First-principles data

Q: What does HSE06 hybrid DFT give for TiTaNbAl9 (Fmm2)?
A: The density of states within about 0.4 eV of the Fermi level is 0.219 states/eV per atom.

Q: What does DFT (PBEsol) give for InGa3P2Sb2 (P-4m2)?
A: The elastic constant C44 is 43.45 GPa, the Poisson's ratio (Hill average) is 0.264, the Vickers hardness (empirical estimate) is 5.168 GPa, the longitudinal speed of sound in a polycrystal is 4.559 km/s, the transverse speed of sound in a polycrystal is 2.583 km/s and the elastic Debye temperature is 290.7 K.

Q: What does r2SCAN meta-GGA give for CdInAlSe3Te (P1)?
A: The static permittivity is 10.

Q: What does LDA+U give for KNa2VO4 (I-42m)?
A: The lowest optical phonon at the zone centre (negative if imaginary) is 132.0 cm⁻¹, the mean electronic relative permittivity is 2.961, the long-wavelength refractive index (mean over directions) is 1.721 and the birefringence (extraordinary less ordinary index) is 0.009.

Q: What does r2SCAN meta-GGA give for Rb3Cr3Se5S (#8)?
A: The energy of formation is -1.1 eV per atom.

Task: estimate the rVV10 result for SnSi7 (#115) ((001) biaxial strain, ε = +0.5%).
Answer: volume 23 Å³ per atom

Task: estimate the MACE-MPA-0 (machine-learned potential) result for Sr2Ag (#58) (remark: without LO-TO splitting).
Answer: top optical phonon 115 cm⁻¹

Q: What does r2SCAN meta-GGA give for YLuO2H2 (#115)?
A: The mean electron mass is 0.79 electron masses.